Simulation summary

According to r2SCAN, Cu2GaBSe4 [I-4] has an elastic tensor component C16 of -1.0 GPa.